First-principles data

r²SCAN-D4//ωB97X-D3(BJ) run on the gas-phase dissociative ionization e⁻ + SnMe3(OAc) → SnMe3 + OAc⁺ (rearranged) + 2 e⁻ (remark: not checked against measurements) finished: thermodynamic energy threshold E_thr at 0 K = 11.79 eV
r²SCAN + transition-state theory with a kT/h prefactor run on regular homopolar Si-Si bond near the Si4O5N2/Si(001) interface, 1.0 Å into the Si from interface 1, total charge 0, reaction: Si-Si + H2O → Si-OH + H-Si (remark: one path at one site in one model; not checked against measurements) finished: base-10 logarithm of the zero-point-corrected forward rate in s⁻¹ at 125 °C = -11.1, base-10 logarithm of the zero-point-corrected forward rate in s⁻¹ at 400 °C = -1.1, log10 of the ZPE-corrected reverse rate constant in s⁻¹ at 125 °C = -9.5, log10 of the ZPE-corrected reverse rate constant in s⁻¹ at 400 °C = -0.1
DFT (PBEsol) run on Heusler Au2ScAl (remark: not checked against measurements; the lattice has imaginary phonons at 295 K in one or more functionals) finished: areal ballistic conductance for transport normal to the (001) plane = 0.702 ×10¹⁵ S/m², areal ballistic conductance for transport normal to the (110) plane = 0.731 ×10¹⁵ S/m², areal ballistic conductance for transport normal to the (111) plane = 0.778 ×10¹⁵ S/m², ballistic conductance per area, mean over all planes = 0.738 ×10¹⁵ S/m²
ωB97M-V//ωB97X-D3(BJ) run on dissociative electron attachment to gas-phase SiH3(NCO) yielding SiH2(NCO)⁻ + H (remark: not checked against measurements) finished: thermodynamic energy threshold E_thr at 0 K = 1.98 eV
transition-state theory on RPBE with r²SCAN+rVV10's prefactor run on single Ru adatom on Ni-substituted Cu(100) (Ni in 1/4 of the top layer) (remark: not checked against measurements; the added element's arrangement is assumed) finished: single-path hopping rate in the most favorable direction at 25 °C = 1.1e-07 s⁻¹, single-path hopping rate in the most favorable direction at 100 °C = 0.00094 s⁻¹, single-path hopping rate in the most favorable direction at 250 °C = 29 s⁻¹, single-path hopping rate in the most favorable direction at 400 °C = 8900 s⁻¹
transition-state theory on HSE06-D3(BJ)//r²SCAN+rVV10 run on amorphous Si3N4 with 4.3×10¹⁴ cm⁻² NH2 and 4.3×10¹⁴ cm⁻² NH, reaction Ru(tmm)(CO)3 → Ru(tmm)(CO)2* + CO (Ru(tmm)(CO)3 = tricarbonyl(trimethylenemethane)ruthenium) at a full inhibitor layer of pivalic acid (bound by tBuCOOH + NH2* → C5H9O2* + NH3; 3.4 per nm²), less one molecule per cell,, surface cell area 1.16 nm², p = 10 Pa (remark: not checked against measurements; an unconfirmed saddle; its edge-sharing tetrahedra may be unusually reactive; one patch of a glass that a learned potential made; the slab has a lower form; with estimated vibrations) finished: log10 of the site-normalised net rate (s⁻¹) at 150 °C, parallel reactions not considered = -26.8, log10 of the site-normalised net rate (s⁻¹) at 250 °C, parallel reactions not considered = -21.7, log10 of the site-normalised net rate (s⁻¹) at 350 °C, parallel reactions not considered = -18.2
PBEsol on HSE06 geometries run on diamond cubic Si (space group Fd-3m), interstitial Ru, charge 0, spin 1, about Td symmetry, nucleus: Si with 4 Si at 2.35 to 2.36 Å, 5.93 Å from the atom with the most spin, mean of 12 alike finished: site spin magnetisation (Voronoi-cell integration) = 0.008 electrons
hybrid DFT (HSE06) run on rhombohedral barium titanate, Hf_Ba (remark: this charge state isn't settled) finished: closest hafnium–oxygen distance, charge state +2 = 2.02 Å, Hf off-site displacement, q = +2 = 0.89 Å, closest hafnium–oxygen distance, charge state +1 = 2.01 Å, Hf off-site displacement, q = +1 = 0.88 Å
DFT (r2SCAN) run on amorphous InGaZnO4, In atom (bonded to 6 O; 2.74 Å from the defect) at interstitial H (charge -1; as a hydroxyl; nearest metals In at 2.6 Å, Zn at 2.6 Å, Ga at 2.7 Å, In at 2.7 Å and In at 2.7 Å) (remark: such values missed their lab check, which had only other elements; a learned potential made the glass; metals trap two of the electrons, and in HSE06 such forms are almost never as stable as charge +1) finished: C_Q(¹¹⁵In) = -192 MHz, asymmetry parameter η of the electric field gradient tensor = 0.14
transition-state theory on r²SCAN+rVV10 run on a-SiO2 with an OH site density of 4.1 sites/nm², reaction O-H* + HfI4 → O-HfI3* + HI at a full inhibitor layer of acetic acid (bound by AcOH + OH* → C2H3O2* + H2O; 3.4 per nm²), surface cell area 1.45 nm², p = 10 Pa (remark: not checked against measurements; a higher saddle may lie on the way; an unconfirmed saddle; one patch of a glass that a learned potential made; the slab has a lower form; with estimated vibrations) finished: Arrhenius activation energy E_a with the adsorbed state as initial state, T = 250 °C = 0.73 eV, log10 of the prefactor of the reaction from the adsorbed state in s⁻¹ at 250 °C = 13.1, base-10 logarithm of the unimolecular rate constant from the adsorbed state in s⁻¹ at 250 °C = 6.1, log10 of the backward rate constant (s⁻¹) at 250 °C = 9.2, log10 of the reactive sticking probability at 250 °C = 0.0
r²SCAN+rVV10 run on one Mn atom on free-standing monolayer 1H-MoSe2 with O in place of one Se of the upper face, where it lands from above finished: net Bader charge of Mn = 0.82 e, site-projected moment of Mn (Hirshfeld scheme) = 5.20 μB, total spin magnetic moment = 5 μB, distance of closest approach between Mn and O atoms = 2.03 Å, distance of closest approach between Mn and Se atoms = 2.71 Å, distance of closest approach between Mn and Mo atoms = 2.98 Å
transition-state theory on optB88-vdW//r²SCAN+rVV10 run on a-Ta2O5 with an OH site density of 4.7 sites/nm², reaction O-H* + Ru(EtCp)2 → O-Ru(EtCp)* + EtCpH (Ru(EtCp)2 = bis(ethylcyclopentadienyl)ruthenium) at a full inhibitor layer of trimethoxy(propyl)silane (bound by Si(nPr)(OMe)3 + H* → SiC5H13O2* + CH4O; 1.6 per nm²), less one molecule per cell,, surface cell area 1.27 nm², p = 10 Pa (remark: not checked against measurements; from a constrained structure, not a true saddle; one patch of a glass that a learned potential made; the product can fall back, so it assumes a further step that takes 1 s; the slab has a lower form; with estimated vibrations) finished: log10 of the site-normalised net rate (s⁻¹) at 150 °C, parallel reactions not considered = -7.8, log10 of the site-normalised net rate (s⁻¹) at 250 °C, parallel reactions not considered = -8.4, log10 of the site-normalised net rate (s⁻¹) at 350 °C, parallel reactions not considered = -6.7
r²SCAN+rVV10//rev-vdW-DF2 run on reaction Mo((CH3)3CN)2(N(CH3)2)2* + O* → Mo(CH3C(CH2)(CH3)N)((CH3)3CN)(N(CH3)2)2* + OH* on Mo(111) (remark: the same calculation in rev-vdW-DF2 missed its lab check) finished: activation energy relative to the separately adsorbed reactants = 0.85 eV
hybrid DFT (HSE06) run on MgO (space group Fm-3m), interstitial Pd, with the pure elements as reservoirs (remark: a lower state may be missing; a hybrid suits this metal reservoir poorly; not checked against measurements) finished: formation energy with the Fermi level at midgap = 9.21 eV, most stable charge state with the Fermi level at midgap = 0.00 e, formation energy in the +3 charge state with the Fermi level at the valence band maximum = 3.92 eV, formation energy in the +2 charge state with the Fermi level at the valence band maximum = 4.14 eV, formation energy in the +1 charge state with the Fermi level at the valence band maximum = 6.18 eV, formation energy in the 0 charge state with the Fermi level at the valence band maximum = 9.21 eV
CCSD(T)//ωB97X-D3(BJ) run on gaseous SiH3(SMe), name: (methanethiolato)silane (remark: not checked against measurements; the ion is at best metastable) finished: adiabatic electron affinity EA_ad (anion fragments into a weakly bound complex) = -0.04 eV, VDE (fragmented anion, loosely held together) = 3.27 eV
LAK + defect scattering theory run on scandium trialuminide (Al3Sc) (space group #221), Pd_Al (remark: not checked against measurements) finished: residual resistivity increase per at.% of defects, dilute limit = 11.9 μΩ cm per at.%
DFT (r2SCAN) run on molybdenum phosphide (MoP) (space group #187), free-standing [2-1-10] NW (diameter 0.83 nm), periodic Mo6P6 cell of 12 atoms, current parallel to the wire at 300 K, weighted by atomic-sphere projections (remark: magnetic here, unlike the bulk, perhaps spuriously; functionals differ widely on its moments) finished: proportion of the total ballistic conductance G_bal on atoms with reduced coordination = 91.0 %
ωB97M-V//r²SCAN+rVV10 run on Si0.5Ge0.5(100)-(2×1), with one H on each dimer atom, reaction Si-H* + GeH4 → Si-GeH3* + H2, 1.22 nm² cell (remark: not checked against measurements; one random arrangement of the alloy; other bonds change too) finished: final-state energy with products adsorbed, relative to reactants at infinite separation = -0.30 eV, overall reaction energy, separated reactants to separated products = -0.25 eV, byproduct desorption energy, E_des = 0.04 eV
ωB97X-D3(BJ) run on gaseous AlH(OSiH3), name: hydrido(siloxo)aluminium finished: charge on the Al atom from Hirshfeld population analysis (HPA) = 0.43 e, partial charge (Hirshfeld) of the lone H on central Al = -0.14 e, Hirshfeld charge on the siloxo ligand = -0.29 e, spin population (Hirshfeld) of the aluminum atom = 0.79, Hirshfeld spin population on the terminal H atom bonded to the central Al = 0.14, Hirshfeld spin population on the siloxo ligand = 0.07
HSE06-D3(BJ)//r²SCAN+rVV10 run on AlN(10-10), with one NH2 on each top Al and one H on each top N, reaction N-H* + N-AlMe(OiPr)* → (N)2Al(OiPr)* + CH4 (later ligand exchange; following N-H* + AlMe2(OiPr) → N-AlMe(OiPr)* + CH4; the grafted Al is bonded to one N and one NH2 of the surface), 0.93 nm² cell (remark: r2SCAN+rVV10 missed its lab check on barriers; may be largely strain) finished: barrier height = 1.65 eV, backward barrier from the adsorbed products = 1.26 eV
r²SCAN+rVV10 run on 3-atom W cluster on hydroxylated α-Al2O3(0001), with 15.3 bridging OH per nm², most stable 3D or vertical isomer finished: shortest W-W bond length in the cluster = 2.25 Å, closest contact with a surface O atom = 2.15 Å, total Bader charge of the cluster = 0.07 e, cluster net spin magnetic moment from Hirshfeld analysis = 0.1 μB, cluster–substrate binding energy excluding the relaxation of the detached cluster (positive = bound) = 2.49 eV
DFT (r2SCAN) run on near-interface N dangling bond with two Si back bonds for Si3N4 on polar-oriented GaN, 2.4 Å into the amorphous Si3N4 from interface 2, the N face, (000-1), of GaN against Si3N4, total charge 0, reaction: N-H + H′2 → N-H′ + HH′ (remark: one path at one site in one model; an end point may not be fully relaxed; the path dips below its start; not checked against measurements) finished: initial-state energy E_IS referenced to the isolated neutral passivated dangling bond and H2(g) = 0.37 eV
PBEsol ΔSCF on r²SCAN geometries run on BN (space group F-43m), C on N's site, charge +1, atom: N with 4 B at 1.51 to 1.62 Å, 2.6 Å from the defect (remark: such values missed their lab check; less sure, as charge may have moved towards the hole) finished: N 1s core-level shift relative to the perfect crystal = 0.64 eV
r²SCAN molecular dynamics run on silicon carbide (SiC) (space group #186), silicon recoil atom, 4H structure, one of the nonequivalent lattice sites, 4-fold coordinated by C, 192-atom simulation cell, T = 0 K, initial velocity along [1 -0.01 -0.99 -0.23] at 4° to a nearest-neighbor direction, aimed 0.1 Å wide of the C atom 1.9 Å ahead (remark: not checked against measurements; from the kinematics of one head-on collision with a free atom) finished: lowest H ion impact energy that can deliver the threshold recoil for any residual damage = 147 eV, lowest He ion impact energy that can deliver the threshold recoil for any residual damage = 45.1 eV, lowest B ion impact energy that can deliver the threshold recoil for any residual damage = 24.5 eV, lowest F ion impact energy that can deliver the threshold recoil for any residual damage = 20.5 eV, lowest Ar ion impact energy that can deliver the threshold recoil for any residual damage = 20.3 eV, lowest As ion impact energy that can deliver the threshold recoil for any residual damage = 24.8 eV
DFT (r2SCAN) run on hafnium silicate (HfSiO4) (space group #141), H_i-H_i pair, lowest formation energy configuration for each q (remark: not checked against measurements) finished: relaxation volume ΔV_rel of the 0 charge state = 3.4 Å³, slope of the defect formation energy versus biaxial strain in the (001) plane (tensile positive) for charge state 0 = -111 meV/%, strain coefficient of the formation energy for uniaxial stress along [100], tension positive, charge state q = 0 = -53 meV/%
PBEsol (partly with r²SCAN force constants) + T-matrix and Boltzmann transport run on β-gallium oxide (space group #12), As_Ga, octahedrally coordinated Ga site, q = +2, defect density 1e20 cm⁻³, without phonon-carrier scattering (remark: the same calculation in r2SCAN missed its lab check on dopants that give free carriers; the defect's scattering is probably a little low) finished: average phonon-defect scattering rate at 1.5 THz = 0.82 ns⁻¹, average phonon-defect scattering rate at 2 THz = 4.9 ns⁻¹, average phonon-defect scattering rate at 3 THz = 18 ns⁻¹, average phonon-defect scattering rate at 4 THz = 45 ns⁻¹, average phonon-defect scattering rate at 6 THz = 62 ns⁻¹
DFT (r2SCAN) run on tetragonal (P42/nmc) HfO2 with Al on 6.25% of the cation sites and Nb on 6.25% of the cation sites, clamped to the polar phase's (001) plane at -2% biaxial strain, in its own lowest orientation, one quasi-random Hf28Al2Nb2O64 cell (remark: not checked against measurements; the tetragonal cell is distorted, and is tetragonal only on average) finished: shortest axis of the pseudocubic unit cell = 4.891 Å, second-longest pseudocubic lattice parameter = 5.152 Å, max(a_pc, b_pc, c_pc) = 5.285 Å
HSE06-D3(BJ)//r²SCAN+rVV10 run on a-HfO2 with an OH site density of 6.7 sites/nm², inhibitor layer of butylphosphonic acid (bound by BuPO3H2 + OH* → PC4H10O3* + H2O), surface cell area 1.19 nm² (remark: r2SCAN+rVV10 missed its lab check on layers' densities and losses; one patch of a glass that a learned potential made; sensitive to the site; some protons have moved) finished: coverage-dependent reaction energy per added molecule (0 to 0.8 molecules per nm²) = -2.25 eV, coverage-dependent reaction energy per added molecule (0.8 to 1.7 molecules per nm²) = -2.17 eV, coverage-dependent reaction energy per added molecule (1.7 to 2.5 molecules per nm²) = -2.02 eV, coverage-dependent reaction energy per added molecule (2.5 to 3.3 molecules per nm²) = -1.35 eV, coverage-dependent reaction energy per added molecule (3.3 to 4.2 molecules per nm²) = -1.06 eV
CCSD(T)//ωB97X-D3(BJ) run on gaseous GaMe2(OEt), name: ethoxodimethylgallium (remark: not checked against measurements) finished: vertical ionization energy = 9.75 eV, IP_ad = 8.90 eV
RPBE//rev-vdW-DF2 run on elementary step AlBr2I* → AlBr2* + I* on the Al-terminated (110) surface of γ-TiAl (remark: the saddle is mainly another motion than the bond's breaking) finished: activation energy from the adsorbed reactant = 0.06 eV, transition-state energy referenced to the vapour-phase reactant = -1.22 eV
r²SCAN + Boltzmann transport with a constant relaxation time run on Li2BaMg2Ge2 (space group R-3m), r2SCAN structure (remark: this method missed its lab check on Hall coefficients for a constant mean free path; its Fermi surface is small, so slight doping could change this greatly) finished: ordinary low-field Hall coefficient R_H for B ∥ a at 295 K (negative for electrons) = -131 ×10⁻¹⁰ m³/C, weak-field ordinary Hall constant at 295 K for a c-axis field (positive if hole-like) = 202 ×10⁻¹⁰ m³/C, direction-averaged ordinary low-field Hall coefficient R_H at 295 K (negative for electrons) = -20.3 ×10⁻¹⁰ m³/C
HSE06 on r²SCAN geometries run on indium phosphide (InP) (space group #216), 30° partial dislocation of Shockley type, Burgers vector 1/6⟨112⟩, line along ⟨110⟩, glide plane (111), core structure: glide set, with its core atoms paired along the line, dipole array with cores 20 Å apart (remark: not checked against measurements) finished: total energy per unit length of dislocation line, E_core + E_el + E_SF, In/P core average = 0.344 eV/Å